Formula  Symmetry  System  Functional  Result
VO  C2/m  -  r²SCAN  bulk modulus K 157 GPa
monoclinic CuCrO4  P2_1/m, No. 11  -  r²SCAN+U+rVV10  E_form -1.3 eV/atom
monoclinic TaNCl2  C2/m, No. 12  -  r²SCAN+rVV10  E_form -1.5 eV/atom
NaGaSb2  P42/mnm  -  r²SCAN+rVV10  density 4.55 g/cm³; energy relative to the most stable decomposition products 79 meV atom⁻¹; energy of cohesion 2.68 eV/atom
rock-salt ThGe  -  -  r²SCANh  net spin moment 0.0 μB/atom
orthorhombic LaNi4Si  Cmmm, No. 65  -  GGA-PBEsol  density 8.03 g/cm³; electronic density of states at the Fermi level N(EF) 0.69 per eV per atom
Nb2CTeSe  P321  -  r²SCAN+rVV10  density 7.02 g/cm³; energy relative to the most stable decomposition products 11 meV atom⁻¹; energy of cohesion 6.06 eV/atom; electronic density of states at the Fermi level N(EF) 0.19 per eV per atom
PtGe3O8  P-421m  (101) surface  r²SCAN  surface energy per unit area 1.3 J/m^2